Computed values

Task: estimate the r²SCAN, from the Fermi surface result for Pd<sub>4</sub>Pt<sub>2</sub>B (space group Fddd, no. 70).
Answer: mean plasma frequency 5.04 eV

Task: estimate the r²SCAN, from the Fermi surface result for Hf<sub>3</sub>ZrN<sub>4</sub> (space group Pm-3m, no. 221).
Answer: mean plasma frequency 8.91 eV

Task: estimate the r²SCAN+rVV10, from the Fermi surface result for Li<sub>5</sub>Ir<sub>4</sub>F (space group R-3m, no. 166).
Answer: mean plasma frequency 6.80 eV

Q: What does r²SCAN, from the Fermi surface give for MgHfZr (space group I4mm, no. 107)?
A: The mean plasma frequency is 3.13 eV.

Q: What does r²SCAN, from the Fermi surface give for Pt<sub>3</sub>Si<sub>4</sub> (space group Pnma, no. 62)?
A: The mean plasma frequency is 3.45 eV.

Task: estimate the r²SCAN+rVV10, from the Fermi surface result for AuHgCd (space group P3m1).
Answer: mean plasma frequency 7.92 eV

Task: estimate the r²SCAN, from the Fermi surface result for Al<sub>4</sub>Ge (space group R-3m, no. 166).
Answer: mean plasma frequency 10.84 eV

Task: estimate the r²SCAN, from the Fermi surface result for Sr3Ti3O8 (space group Pmmm).
Answer: mean plasma frequency 2.51 eV

Q: What does r²SCAN+rVV10, from the Fermi surface give for AgHgZn (space group I4mm, no. 107)?
A: The mean plasma frequency is 8.10 eV.

Task: estimate the r²SCAN, from the Fermi surface result for ThCoGe (space group Pnma).
Answer: mean plasma frequency 1.30 eV

Q: What does r²SCAN+rVV10, from the Fermi surface give for ZnIn (space group R-3m, no. 166)?
A: The mean plasma frequency is 9.98 eV.

Task: estimate the r²SCAN+rVV10, from the Fermi surface result for ScTa2S6 (space group P-31m).
Answer: mean plasma frequency 1.45 eV

Q: What does r²SCAN+rVV10, from the Fermi surface give for Sc15Os5C19 (space group P2/m)?
A: The mean plasma frequency is 1.91 eV.

Q: What does r²SCAN, from the Fermi surface give for ZrGe (space group Pnma, no. 62)?
A: The mean plasma frequency is 2.37 eV.

Q: What does r²SCAN, from the Fermi surface give for NbSe<sub>4</sub> (space group P4/mcc, no. 124)?
A: The mean plasma frequency is 2.87 eV.

Task: estimate the r²SCAN, from the Fermi surface result for Sc<sub>2</sub>NS (space group P6<sub>3</sub>/mmc, no. 194).
Answer: mean plasma frequency 3.83 eV